Within DFT (r2SCAN), ZrTi3Si4 (space group Pmmm, orthorhombic) (remark: doubtful: it includes the strain energy of another functional's geometry) is found to have a formation energy of -0.50 eV atom⁻¹.